DFT results

Formula & Case & Method & Remark & Result \\
\hline
amorphous Hf33Al29La25Zr13 oxide & - & r²SCAN & a learned potential made the glass & static dielectric constant ε0 16.995 \\
melt-quenched amorphous hafnium silicon niobium yttrium oxide (Hf₀.₃₆Si₀.₂₆Nb₀.₂₃Y₀.₁₅O₂.₀₄) & - & r2SCAN+rVV10 & a learned potential made the glass; this method failed its lab check; its conductivities tend to be low & Allen–Feldman thermal conductivity κAF at T = 600 K 0.852 W/(m·K) \\
melt-quenched amorphous La₂O₃ & Sn_La defect, mean across sites & HSE06 & this method failed its lab check; a learned potential made the glass & ε(0/+1) − Ev 3.53 eV; Ec − ε(0/+1) 1.23 eV; ε(-1/0) − Ev 2.15 eV; Ec − ε(-1/0) 2.61 eV; ε(-1/+1) − Ev 2.84 eV; Ec − ε(-1/+1) 1.92 eV \\
amorphous Zn69Ga22In9 oxide & - & r2SCAN+rVV10 & a learned potential made the glass & ⟨Z*⟩ of Ga 2.80 e; ⟨Z*⟩ of In 3.11 e; ⟨Z*⟩ of O -2.03 e; ⟨Z*⟩ of Zn 2.09 e \\
melt-quenched amorphous Si-Al-Ca-O (cation ratio Si:Al:Ca = 80:12:8) & - & r2SCAN+rVV10 & a learned potential made the glass & vibrational specific heat (harmonic, T = 100 K) 0.267 kJ/(kg K); vibrational specific heat (harmonic, T = 150 K) 0.418 kJ/(kg K); vibrational specific heat (harmonic, T = 200 K) 0.544 kJ/(kg K); vibrational specific heat (harmonic, T = 250 K) 0.650 kJ/(kg K); vibrational specific heat (harmonic, T = 300 K) 0.738 kJ/(kg K); vibrational specific heat (harmonic, T = 400 K) 0.871 kJ/(kg K) \\
melt-quenched amorphous SnO₂ & V_Sn defect, mean across sites & HSE06 & this method failed its lab check; a learned potential made the glass & ε(-4/-3) − Ev 2.08 eV; Ec − ε(-4/-3) 0.23 eV \\
melt-quenched amorphous Se-Sn (15 at.% Sn, balance Se) & - & r2SCAN+rVV10 & a learned potential made the glass; its conductivities tend to be high & Cahill-Pohl lower limit to the thermal conductivity at room temperature 0.23 W/(m·K); high-temperature limit of the Cahill-Pohl minimum thermal conductivity 0.23 W/(m·K); longitudinal acoustic (LA) sound velocity vLA 2.00 km/s; transverse speed of sound 1.06 km/s \\
a-Ni-Si (39 at.% Si, balance Ni) & - & r²SCAN & a learned potential made the glass & vibrational specific heat (harmonic, T = 500 K) 0.509 kJ/(kg K); vibrational specific heat (harmonic, T = 600 K) 0.516 kJ/(kg K) \\